DFT results

crystal & system & functional & remark & result \\
\hline
aqueous-phase B–O bond scission by H2O in the B(OH)2–OSi(OH)3 cluster model of borosilicate glass & associative path, 1 extra explicit water, pure water & LC-ωPBE-D3(BJ)/SMD//B3LYP-D4 & this method missed its lab check; the change with temperature is unreliable & log10(k_Eyring/s⁻¹) per bond at 80 °C in pure water -0.2; log10(k_Eyring/s⁻¹) per bond at 160 °C in pure water 0.7 \\
Sn-O bond breaking by H2O in the water-solvated Sn(OH)3-OSn(OH)3 cluster model of SnO2 & hydrolysis in pure water, 4 additional explicit water molecules & ωB97M-V/C-PCM//B3LYP-D4 & this method missed its lab check; the metal has fewer neighbors than in many solids, so may react far more easily than its film; the metal may hold too few waters; ωB97M-V's barriers on metals are below measured ones; forms with a further bridge, which can be much lower, were left out & log10(k_Eyring/s⁻¹) per bond at 25 °C in pure water 4.3 \\
breaking of the Si-N bond of the SiN_x model cluster Si(NH2)2F-N(SiH3)2 by the H3PO4/H3O⁺ pair in water & with 3 extra water molecules treated explicitly, 1 mol L⁻¹ preassembled etchant, via an associative pathway & LC-ωPBE-D3(BJ)/SMD//B3LYP-D4 & this method missed its lab check; the change with temperature is unreliable; probably overstates the barrier, as another protonated group would leave first; ωB97M-V's Si-N barriers are far below those from measured etch rates & log10 of the reaction rate per bond in 1/s from the Eyring equation at 80 °C with the preassociated etchant complex at 1 M 8.6; log10 of the reaction rate per bond in 1/s from the Eyring equation at 160 °C with the preassociated etchant complex at 1 M 9.2 \\
aqueous cleavage of the Si-H bond of Si(OSiH3)2(SiH3)-H (a cluster model of silicon's native oxide) by F⁻ with NH4⁺ & with 3 extra water molecules treated explicitly, 1 mol L⁻¹ preassembled etchant, via an associative pathway & LC-ωPBE-D3(BJ)/SMD//B3LYP-D4 & this method missed its lab check; the change with temperature is unreliable & log10 of the reaction rate per bond in 1/s from the Eyring equation at 80 °C with the preassociated etchant complex at 1 M 1.4 \\